DFT results

[SOGGA] tetragonal V4TiZr3Ge4 (space group I4mm): mean atomic volume = 15.9 Å³/atom
[DFT-r2SCAN] tetragonal Cd5CoLa (space group P4/mmm), cell parameters taken from LaCoIn5: N(E) within ~0.2 eV of EF = 0.712 states/eV per atom, spin polarisation of the electronic states near the Fermi level = -2.40 %, highest spin magnetic moment among all atomic sites = 1.946 Bohr magnetons